GGA-PBEsol predicts that the (101) surface plane of EuFe2As2 (europium iron arsenide) [I4/mmm] (t_film = 3.7 Å) has a density of states within about 0.2 eV of the Fermi energy of 2.126 states/eV per atom, a DOS spin polarization near E_F of 36.39 % and a maximum local spin moment of 6.637 μ_B.
PET-OMat-S (machine-learned potential) gives a neutral lithium antisite on the magnesium site (LiMg) in Li3Mg2 [P-1] (supercell size: 35 atoms, chemical potential limit: Li-rich) a formation enthalpy of -0.07 eV.
GGA-PBE gives AlPO4 [P21] a calculated energy band gap of 5.48 eV. In experiments on AlPO4 (phase not stated), the optical gap is 8.1 eV.
GGA-PBEsol gives YInSc5N7 [Cm] a mean atomic volume of 11.8 Å3/atom.
GGA-PBEsol predicts that the RuTeSe (010) surface [Pmn21] (t_film = 18.5 Å) has a nearest-neighbor distance averaged over all atoms of 2.478 Å, a film thickness measured between the outermost atomic centers of 17.06 Å and a shortest interatomic distance d_min of 2.334 Å.
r2SCAN meta-GGA predicts that Sr2CaMgC4O12 [Pm] has a ΔH_mix relative to SrCaC2O6 (Pmc21) and SrMgC2O6 (Pmc21) of -9.092 meV per atom.
DFT-LDA predicts that cadmium on the aluminum site (CdAl) (3-fold site) in Ga2AlN2P [P3m1] (sublattice concentration 1/6) has a density of states within about 0.4 eV of the Fermi energy of 0.061 states/eV per atom.
HSE06 hybrid DFT gives a 2D sheet of Ge4SeS3 an ionisation energy of 5.14 eV.
WC predicts that rutile VO2 [P42/mnm] has a density of states within about 0.2 eV of the Fermi energy of 0.829 states/eV per atom.
MACE-MPA-0+D3(BJ) (machine-learned potential) predicts that the RbCuTe (100) surface [P4/nmm] (t_film = 7.1 Å) has a surface energy per unit area of 0.36 J/m².
GGA-PBEsol gives lithium on the nickel site (LiNi) (9-fold site) in YNiAl [P31m] (sublattice concentration 1/9) a density of states within about 0.4 eV of the Fermi energy of 0.736 states/eV per atom.
HSE06@PBE predicts that a 2D sheet of MoSeTe [P63mc] (2L) (remark: doubtful) has an electron affinity (EA) of 3.12 eV.
GGA-PBEsol predicts that the InAlPAs (11-20) surface [P3m1] (t_film = 4.1 Å) has a nearest-neighbor distance averaged over all atoms of 2.382 Å, a film thickness measured between the outermost atomic centers of 2.515 Å and a shortest interatomic distance d_min of 2.320 Å.
PBE0@PBE gives sinoite (disilicon dinitride oxide) a calculated energy band gap of 7.26 eV.
rVV10 gives a sheet of TiOCl [Pmmn] (2 layers) a density of states within about 0.2 eV of the Fermi energy of 0.554 states/eV per atom.
GGA-PBE predicts that LuF3 (lutetium fluoride) [P-3m1] has a mean atomic volume of 13.8 Å3/atom.